Crystal	Symmetry	Case	Functional	Remark	Result
MnPS₃	-	point defect P_Mn⁰ in a sheet, 30-atom cell	PBEsol	not the ground state	total spin magnetic moment of the cell 24 Bohr magnetons; maximum atom-resolved spin moment 4.148 Bohr magnetons
BaFe2TiO6	R3	Ta substituting for Ti, 1 in 4	PBE	-	total spin magnetic moment of the cell 0.994 Bohr magnetons; maximum atom-resolved spin moment 3.691 Bohr magnetons
alpha-V2O5	Pmmn	N substituting for O (1-fold site), 10% N	PBE+D3(BJ)	-	total spin magnetic moment of the cell 1 Bohr magnetons
Sc₃In₂N₅	No. 12	point defect Ti_Sc (site 1 of 2), 11.1% Ti	SCAN	-	total spin magnetic moment of the cell 0.991 Bohr magnetons; maximum atom-resolved spin moment 0.621 Bohr magnetons
Al5P3As2	Cm	neutral As vacancy (site 2 of 2), 30-atom cell	AM05	doubtful	total spin magnetic moment of the cell 0.189 Bohr magnetons; maximum atom-resolved spin moment 0.017 Bohr magnetons
Sb2Te3	-	P substituting for Te (3-fold site) in a sheet, 8.33% P	AM05	doubtful	total spin magnetic moment of the cell 0.000 Bohr magnetons; maximum atom-resolved spin moment 0.000 Bohr magnetons
rhombohedral BiFeO3	R3c	neutral Bi-on-Fe antisite, 30-atom cell	optB88-vdW	-	total spin magnetic moment of the cell 5 Bohr magnetons; maximum atom-resolved spin moment 3.685 Bohr magnetons
monoclinic HfO₂	-	point defect Nb_Hf, 25% Nb	r2SCAN+rVV10	-	total spin magnetic moment of the cell 1 Bohr magnetons; maximum atom-resolved spin moment 0.822 Bohr magnetons
1T-HfSe2	P-3m1	Sb substituting for Se, 1 in 18	r²SCAN	doubtful	total spin magnetic moment of the cell 0.250 Bohr magnetons; maximum atom-resolved spin moment 0.057 Bohr magnetons
Ge5SiN8	I-4	neutral N interstitial, 28-atom cell	PBE	-	total spin magnetic moment of the cell 1 Bohr magnetons; maximum atom-resolved spin moment 0.387 Bohr magnetons
ZnO	P63mc	Cu substituting for Zn (site 1 of 2), 25% Cu	TPSS	doubtful	total spin magnetic moment of the cell 0.480 Bohr magnetons; maximum atom-resolved spin moment 0.290 Bohr magnetons
AlP	No. 205	point defect V_P⁰, 32-atom cell	RPBE	-	total spin magnetic moment of the cell 1 Bohr magnetons; maximum atom-resolved spin moment 0.148 Bohr magnetons
InAl₃O₆	No. 146	point defect N_O (4-fold site), 16.7% N	r²SCAN	-	total spin magnetic moment of the cell 1 Bohr magnetons; maximum atom-resolved spin moment 0.561 Bohr magnetons
Ga₂NbSbO₈	No. 8	point defect V_Ga⁰ (site 2 of 2), 36-atom cell	LDA	doubtful: the moment doesn't fit the electron count, so bands are partly filled on this k-mesh	total spin magnetic moment of the cell 1.647 Bohr magnetons; maximum atom-resolved spin moment 0.761 Bohr magnetons
wurtzite ZnS	-	point defect V_Zn⁰, 36-atom cell	PBEsol	doubtful	total spin magnetic moment of the cell 0.134 Bohr magnetons; maximum atom-resolved spin moment 0.021 Bohr magnetons
Mo₄SeS₃Te₄	-	point defect Ta_Mo (next to 2 S, 1 Se and 3 Te) in a sheet, 1 in 16	PBEsol	-	total spin magnetic moment of the cell 0.995 Bohr magnetons; maximum atom-resolved spin moment 0.086 Bohr magnetons